{"compound": "Mn2V3O8", "space_group": "C2/m", "method": "r2SCAN+U", "highest magnetic moment on any atom [μB]": 4.15, "magnetization [T]": 0.00, "E(lowest non-FM order) − E(FM) [meV per magnetic atom]": -3}
{"compound": "CuMg3O4", "space_group": "I4/mmm", "method": "r2SCAN", "remark": "the magnetic order is undecided", "highest magnetic moment on any atom [μB]": 0.65, "magnetization [T]": 0.16, "E(lowest non-FM order) − E(FM) [meV per magnetic atom]": 1}